First-principles data

Compound & System & Theory & Remark & Energy of the transition state relative to the neutral passivated site alone and a hole at the valence edge of 4H-SiC [eV] \\
\hline
C dangling bond with three Si back bonds near the interface of SiO₂ on 4H-SiC{0001} polar faces & 0.8 Å into the 4H-SiC from interface 2, the C face, (000-1), of 4H-SiC against SiO2, total charge +1, reaction: C-H → bare C + H on a nearby anion & r²SCAN & one path at one site in one model; the same calculation in HSE06 missed its lab check & 2.38 \\